First-principles data

H-terminated Si₀.₇₅Ge₀.₂₅(001)-(2×1), reaction H* + H* → H2(g) (recombinative desorption) at neighbouring atoms of two dimers in one row (Si-H and Si-H), periodic surface cell, 2.41 nm²
functional: rev-vdW-DF2//r2SCAN+rVV10
remark: r2SCAN+rVV10 missed its lab check on barriers; one random arrangement of the alloy
activation energy: 2.09 eV
activation energy of the reverse reaction starting from the adsorbed products: -0.08 eV
energetic span of the reaction path, desorption included (largest rise from any state to a later one): 2.25 eV

clean tungsten (110) surface, reaction MoO2Cl2 → MoO2Cl2* (between the inhibitors) at a full inhibitor layer of pyridine (bound by pyridine → C5H4N* + ½ H2; 4.7 per nm²), simulation cell cross-section 1.48 nm²
functional: rev-vdW-DF2//r2SCAN+rVV10
remark: not checked against measurements; the adsorbed precursor is ionized, so this holds only at about one per cell; the inhibitors move aside, over an unknown barrier; the top may be a constrained point on the way into the layer
ΔE‡ (from the adsorbed state): 0.57 eV

amorphous SiO₂ with an OH coverage of 4.1 nm⁻², etch step (*O)2Si(OH)2 + H2O(g) + H2O(g) → (*O)Si(OH)3 + *OH + H2O(g) (H2O breaking the Si-O back bond, with a second H2O as the proton's relay), reactant-state bonds at one Si centre: r(Si–O) = 1.60/1.63/1.64/1.64 Å, cell area = 1.45 nm²
functional: RPBE//r2SCAN+rVV10
remark: r2SCAN+rVV10 missed its lab check on barriers; a higher saddle may lie on the way; one patch of a glass that a learned potential made; one site of one small amorphous model; the surface is metastable, as it has a lower form
ΔE‡ relative to the adsorbed state: 1.58 eV
transition state energy with respect to the separated reactants: 0.92 eV

a-ZrSiO₄, reaction Si-O + H2O → Si-OH + H-O of one molecule with one Si-O bond, for the bond with the lowest-lying transition state identified
functional: rev-vdW-DF2 on r2SCAN+rVV10 geometries
remark: barely checked against measurements; a learned potential made the glass; probably about 0.2 eV too low, to judge by coupled cluster on molecules; the search is unsure in glasses with a metal; includes the molecule's move from another atom, where it may react more easily
ETS − E(lowest state of the molecule beside the bond): 0.80 eV